First-principles data

formula  symmetry  system  theory  result
MgY₅Sc₄  #123  -  PBEsol  C33 52.85 GPa; C44 36.07 GPa; ν_H 0.300; v_L (polycrystal) 4.303 km/s; transverse wave speed c_T in a polycrystalline solid 2.298 km/s; Θ_D (elastic) 254.5 K
Ga₃Al₃P₄As₂  #156  As_Al[0] (site 1 of 3), 48-atom cell  HISS  calculated largest gap near E_F 0.501 eV; calculated gap between the highest occupied and lowest unoccupied levels 0.501 eV
matlockite-type BaFCl  -  Baᵢ[0], 24-atom cell  r2SCAN  displacement d_max of the most displaced host atom 2.139 Å
YPd3Au4  Immm  -  PET-OMat-S (machine-learned potential)  bulk modulus K 128 GPa
NbPd₂  -  (010) surface slab, about 10 Å thick, with Ni for the outermost Pd  HSE06  calculated E_gap 0.00 eV
LiTlCl₄  #12  2D sheet, 3 layers  rVV10  ionization energy 8.06 eV
K4RuN6O12  R-3  neutral O vacancy (4-fold site), 46-atom cell  PBEsol  calculated gap between the highest occupied and lowest unoccupied levels 1.013 eV
CuGa₂AsSe₂(110) slab  #36  11.9 Å film  HSE06  average nearest-neighbour interatomic distance 2.391 Å; extent of the slab's atomic coordinates along the surface normal 10.36 Å; closest atom–atom distance 2.350 Å
Sc₂FePt(110) slab  #123  9.0 Å film  HSE06  total magnetic moment per atom 0.53 μB per atom
CsSrSbBr₆  #149  -  PET-MAD-S 1.6 (machine-learned potential)  softest optical mode frequency at q = 0 (negative if unstable) 15.56 1/cm
Ni₄ZnAl₃  #123  -  PBEsol  softest optical mode frequency at q = 0 (negative if unstable) 114.0 1/cm
RuCo₆Zn  #123  -  PBEsol+DMFT  largest persistent d-electron local moment in the paramagnet 0.795 μ_B; highest instantaneous on-site magnetic moment of the d electrons 1.561 μ_B; m*/m_band 1.917
La2CuAl6Si4  R-3m  (10-11) surface, 10.8 Å film  r2SCAN  E_vac − E_F 3.51 eV
Hf₃Ta₄C₇  #1  -  HSE06  electronic density of states near the Fermi level (within about 0.4 eV) 0.209 states/eV per atom
TiAu2  I4/mmm  Cd substituting for Au, 1 in 18  r2SCAN+SOC  electronic density of states near the Fermi level (within about 0.4 eV) 0.541 states/eV per atom; net μ_spin per cell 5.371 μ_B; maximum local spin moment 0.521 μ_B; highest atom-resolved orbital moment m_L in absolute value 0.052 μ_B
V₆CrGa  #200  In_Ga, 1 in 4  r2SCAN  electronic density of states near the Fermi level (within about 0.4 eV) 1.041 states/eV per atom